DFT results

Q: What does transition-state theory on optB88-vdW//r2SCAN+rVV10 (no better than guessing on published processes) give for the initial uptake of Mo(C6H6)2 with no inhibitor on uncovered Mo(110) vs. NH2/NH-terminated amorphous Si3N4 (4.3 and 4.3 per nm² respectively) (p_precursor = 10 Pa) (remark: r2SCAN+rVV10 missed its lab check on sticking probabilities; first steps on ideal surfaces, not a film's selectivity; one patch of a glass that a learned potential made; the limits are for a further step that takes 1 s or no time; the slab has a lower form; this approach missed its lab check on selectivity; uptake on Mo(110) may be too high; uptake on Si3N4 may be too low)?
A: The lower bound on the orders of magnitude by which uptake is faster on Mo(110) than on Si3N4 at 150 °C is 15.0, the lower bound on the orders of magnitude by which uptake is faster on Mo(110) than on Si3N4 at 250 °C is 13.1, the lower bound on the orders of magnitude by which uptake is faster on Mo(110) than on Si3N4 at 350 °C is 11.8, the orders of magnitude by which uptake on Mo(110) is faster than on Si3N4 at 150 °C, upper limit is 17.5, the orders of magnitude by which uptake on Mo(110) is faster than on Si3N4 at 250 °C, upper limit is 15.0 and the orders of magnitude by which uptake on Mo(110) is faster than on Si3N4 at 350 °C, upper limit is 13.3.